transition-state theory on rev-vdW-DF2//r2SCAN+rVV10 (no better than guessing on published processes) run on bare TiN(100) versus amorphous Si3N4 with 4.3 NH2 and 4.3 NH per nm², initial uptake of bis(acetylacetonato)dicarbonylruthenium with no inhibitor, precursor at 10 Pa (remark: this method missed its lab check on sticking probabilities; first steps on ideal surfaces, not a film's selectivity; one patch of a glass that a learned potential made; the slab has a lower form; this approach missed its lab check on selectivity; uptake on Si3N4 may be too low; uptake on TiN(100) may be too high) finished: log10 of the uptake rate ratio, TiN(100) versus Si3N4, 150 °C = 13.9, log10 of the uptake rate ratio, TiN(100) versus Si3N4, 250 °C = 12.5, log10 of the uptake rate ratio, TiN(100) versus Si3N4, 350 °C = 11.6